* rock salt NbC [Fm-3m, no. 225], -1.2% uniaxial strain parallel to [110]: MEAM (force field) lowest optical phonon frequency at Γ (imaginary shown as negative) 520.8 cm^-1